Task: estimate the DD-r2SCAN result for the Cu-Lu pair (Cu_i–Lu_Hf) in monoclinic hafnium(IV) oxide (ground-state structure at each charge state q) (remark: not checked against measurements).
Answer: trace of the relaxation volume tensor for q = +1, EF at the VBM 11.5 Å^3 and V_rel (q = +1, EF = CBM) 12.8 Å^3

Task: estimate the r2SCAN result for the Ga-Ga pair (Ga_Ti–Ga_Ti) in rutile titanium(IV) oxide in P4_2/mnm (charge -2, atom: Ti with 6 O at 1.85 to 2.09 Å, 3.5 Å from the defect).
Answer: ground-state Bader charge of Ti 2.33 e and Ti Bader charge variation ΔQ with respect to the perfect lattice -0.02 e

Q: What does optB88-vdW//rev-vdW-DF2 give for MoF5 adsorbed on the Si-terminated Mo3Si(110) surface precovered with 17.7 Si atoms/nm² (1.35 nm² of surface per periodic cell) (remark: the same calculation in rev-vdW-DF2 missed its lab check on clean surfaces; the surface itself rearranges; an adsorbed state may be short-lived; the search may have missed a lower arrangement of the layer)?
A: The change in adsorption energy relative to the clean surface (positive = weaker binding) is 0.79 eV.

Q: What does r2SCAN on HSE06 geometries give for the S-Fe pair (S_O–Fe_Ga) in β-gallium sesquioxide (charge 0, spin 5/2, on the O site with 3 Ga at a mean 1.91 Å and the Ga site with 6 O at a mean 2.00 Å, about C1 symmetry, nucleus: Fe with 5 O at 1.94 to 2.15 Å and 1 S at 2.31 Å, part of the defect and with the most spin) (remark: transition-metal guests' couplings missed their lab check; the orbital term is left out, and may be large)?
A: The A_iso(⁵⁷Fe) is -15.8 MHz and the anisotropic ⁵⁷Fe hyperfine coupling constant b (A∥ = a + 2b) is -0.39 MHz.